Computed values

(La, V) co-doped monoclinic ZrO2 (P21/c) with 9.38% La and 9.38% V on the cation sites, stress-free, one quasi-random Zr26La3V3O64 cell by DFT-HSE06 (remark: not checked against measurements) → shortest pseudocubic lattice parameter 5.172 Å, intermediate edge length of the pseudocubic cell 5.194 Å, largest pseudocubic lattice parameter 5.422 Å
polar o-HfO2 with 6.25% of the cations replaced by La and 1.56% of the O sites left vacant as compensation, clamped to the polar phase's (001) plane at -2% biaxial strain, in its own lowest orientation, one quasi-random Hf30La2O63 cell by r²SCAN+rVV10 (remark: not checked against measurements) → shortest pseudocubic lattice parameter 4.943 Å, intermediate edge length of the pseudocubic cell 5.158 Å, largest pseudocubic lattice parameter 5.284 Å